DFT results

Compound	System	Functional	Largest C-Mo-O angle [degrees]
gaseous Mo(CO)4(OH2)	name: aquatetracarbonylmolybdenum	ωB97X-D3(BJ)	162